AlRu (Pm-3m), F interstitial defect (F_{i})
functional: r2SCAN + defect scattering theory
remark: not checked against measurements; may not be converged with the cell's size
residual resistivity per atomic percent in the dilute limit: 13.1 μΩ cm per at.%

PF3 adsorbed on Al/Ni-terminated NiAl(110) precovered with 4.9 Al(CH3) per nm², 1.64 nm² cell
functional: optB88-vdW//rev-vdW-DF2
remark: the same calculation in rev-vdW-DF2 missed its lab check on clean surfaces; the clean surface's cell may differ in width
ΔΔE_ads vs. clean surface (positive = weaker binding): -0.11 eV

Cu2O (Pn-3m), H-H pair (H_{i}–H_{i}), in the q = 0 charge state
functional: DFT-r2SCAN
remark: such values missed their lab check, which had only other elements
ΔE_B(Cu 2p) w.r.t. perfect bulk (initial-state approx., 1 atom, 1.5 Å from defect center): 0.43 eV
ΔE_B(Cu 2p) w.r.t. perfect bulk (initial-state approx., 1 atom, 1.7 Å from defect center): -0.07 eV
ΔE_B(Cu 2p) w.r.t. perfect bulk (initial-state approx., 1 atom, 2.0 Å from defect center): -0.22 eV
Cu 2p binding energy shift from the defect-free crystal in the initial-state approximation, for one atom 3.2 Å from the defect centre (lower value of 2 site types at this distance): 0.01 eV
initial-state Cu 2p core-level binding energy shift relative to the pristine crystal for an atom 3.2 Å from the defect center (higher value of 2 inequivalent site types at that distance): 0.19 eV
ΔE_B(Cu 2p) w.r.t. perfect bulk (initial-state approx., 1 atom, 3.3 Å from defect center): -0.09 eV

one O atom filling a single Si vacancy 1.9 Å beneath the Co/Si-terminated (110) facet of CoSi2, O displaced from the lattice site after relaxation
functional: r2SCAN+rVV10 on rescaled rev-vdW-DF2 geometries
remark: the same calculation in rev-vdW-DF2 missed its lab check on pure metals; metastable, as the impurity lies lower away from the site
E_sub (O from H2O(g) − H2(g), Si to Si(s)): 2.50 eV
E_seg (vs. equivalent site 3.8 Å deep, negative when this site is preferred): -0.63 eV

aqueous-phase [RuO4], four-coordinate tetrahedral, total spin 0
functional: ωB97M-V/SMD//B3LYP-D4 with no outer waters
Ru partial atomic charge (IAO): 2.08 e
mean intrinsic atomic orbital (IAO) charge per oxo group: -0.52 e

gaseous InBr3(NCMe), name: (acetonitrile)tribromoindium
functional: ωB97X-D3(BJ)
zero-point energy E_ZP: 1.348 eV

oxygen vacancy near the interface of a HfO2/SiO2 bilayer on (001)-oriented Si0.75Ge0.25 strained to the lattice parameter of Si, 0.7 Å into the amorphous SiO2 from interface 1, the upper (001) face of Si0.75Ge0.25 against SiO2, total charge 0, reaction: Si-Si + H2 → Si-H + H-Si
functional: RPBE + transition-state theory with a kT/h prefactor
remark: one path at one site in one model; not checked against measurements
log10 of the backward rate constant in s⁻¹, including ZPE correction, at 125 °C: -13.6
log10 of the backward rate constant in s⁻¹, including ZPE correction, at 400 °C: -2.5

amorphous multicomponent oxide with In, Ga and Zn cations in a mole ratio of 4:2:3, Zn atom (bonded to 4 O; 3.27 Å from the defect) at interstitial H (charge -1; as H on metal; nearest metals Zn at 1.8 Å, In at 1.9 Å, Zn at 3.0 Å, Zn at 3.1 Å and In at 3.2 Å)
functional: DFT-r2SCAN
remark: not checked against measurements; a learned potential made the glass; usually not the lowest form at this charge; without the cell's charged background, about 0.2 eV higher per unit of positive charge; with the core hole its sign may differ
initial-state contribution to the Zn 1s binding energy shift from the average over Zn atoms in the defect-free film: -0.25 eV
Zn 1s binding energy shift in the initial-state approximation, relative to the same atom without the defect: -0.07 eV

P42/nmc-phase Hf0.5Zr0.5O2 whose cation sites are 6.25% Y and whose O sites are 1.56% vacant, the vacancies compensating the dopant, coherent with the (111) plane of the polar phase at -1% biaxial strain, in its own most stable orientation, one SQS supercell (Hf15Zr15Y2O63)
functional: DFT-PBEsol
remark: not checked against measurements; the tetragonal cell is distorted, and is tetragonal only on average
⟨ε_∞⟩: 5.28

intermediate of the gas-phase ligand exchange Ni(tmeda)Cl2 + AlH(CH3)2 → NiH(tmeda)Cl + Al(CH3)2Cl, triplet, with both the old and the new bonds; tmeda: tetramethylethylenediamine
functional: ωB97X-D3(BJ)
Ni–Cl distance (bond broken in the reaction): 2.53 Å
Mayer bond order of the reaction's scissile Ni–Cl bond: 0.35
Al–H distance (bond broken in the reaction): 1.71 Å
Mayer bond order of the reaction's scissile Al–H bond: 0.46
d(Ni–H) for the bond formed by the reaction: 1.68 Å
Mayer bond order of the Ni–H bond formed in the reaction: 0.47

H-terminated Si(001)-(2×1) except at the reaction site, reaction SnCl4(g) → SnCl3* + Cl* (dissociative adsorption) at neighbouring atoms of two dimers in one row (bare Ge and bare Ge), 2.36 nm² surface cell
functional: rev-vdW-DF2//r2SCAN+rVV10
remark: not checked against measurements
E_rxn (product vs. separated reactants): -2.74 eV

InPtLi2 (F-43m), DFT-r2SCAN optimised crystal structure
functional: LAK + Boltzmann transport with a constant relaxation time
remark: the same calculation in r2SCAN missed its lab check on Hall coefficients for a constant mean free path; the mean Hall coefficient's sign depends on the scattering that is assumed
295 K ordinary Hall coeff. (low field, − for electrons, + for holes): 0.822 ×10⁻¹⁰ m³/C

AlAs, Si interstitial defect (Si_{i})
functional: r2SCAN with HSE06 band edges
remark: a lower state may be missing; a charge may not be stable
minimum stable charge state: -1 e

non-crystalline In2O3, O atom (bonded to 3 In at 2.07 to 2.14 Å), undefected host, quenched structure no. 3
functional: r2SCAN with semicore states
remark: such values missed their lab check; a learned potential made the glass
¹⁷O NMR quadrupolar coupling parameter C_Q: 1.31 MHz

the gas-phase dissociation WHCl4 → WCl4 + H
functional: B2GP-PLYP-D3(BJ)//ωB97X-D3(BJ)
remark: not checked against measurements
BDE at 0 K: 1.88 eV

ScRh3Si7 (R-3c), r2SCAN structure
functional: r2SCAN + spin-orbit coupling
ρλ along the a axis at constant λ: 51.3 ×10⁻¹⁶ Ω m²
(ρ₀λ)_c, constant mean free path: 130 ×10⁻¹⁶ Ω m²
resistivity × mean free path (constant MFP, based on direction-averaged conductivity): 64.2 ×10⁻¹⁶ Ω m²